Calculated properties

With PBEsol, we obtain for the (1 1 0) TaCuZn₂ surface (P4/mmm) (5.9-Å-thick slab) a vacuum work function of 4.37 eV.

Calculations on the (1 0 0) Pd₅Se surface (C2/m) (3.8-Å-thick slab) with HSE06 yield a vacuum work function of 4.82 eV.

Calculations on the (1 0 0) SrRuAgP surface (P4/nmm) (7.9-Å-thick slab) with HSE06 yield a vacuum work function of 3.70 eV.

With PBEsol, we obtain for the (112̄0) CoNiCu₃ surface (R3m) (6.2-Å-thick slab) a vacuum work function of 4.58 eV.

With r2SCAN+SOC, we obtain for the (100) surface of MgIrP (Pnma) (12.7 Å film) a vacuum work function of 4.50 eV.

Calculations on a two-dimensional crystal of Nb₂Te (P4/nmm) (1 monolayer) with r2SCAN+D3(BJ)-ATM yield a vacuum work function of 3.87 eV.

Calculations on the (110) surface of MgScRhPd (F-43m) (8.9 Å film) with PBEsol yield a vacuum work function of 4.08 eV.

With LDA, we obtain for the (100) surface of WRhPt (Imm2) (5.5 Å film) a vacuum work function of 5.04 eV.